Simulation summary

| Formula | Symmetry | Method | DMC cohesive energy [eV/atom] |
|---|---|---|---|
| Al1 Te3 Y1 | #40 | diffusion Monte Carlo on cohesion (with LDA's fixed nodes) | 4.24 |
| Ba1 Ca1 Mg1 P2 | #36 | diffusion Monte Carlo on cohesion (with LDA's fixed nodes) | 3.60 |
| As1 Se3 Si1 | #148 | diffusion Monte Carlo on cohesion (with LDA's fixed nodes) | 3.30 |
| potassium magnesium chloride | #62 | diffusion Monte Carlo on cohesion (with LDA's fixed nodes) | 3.52 |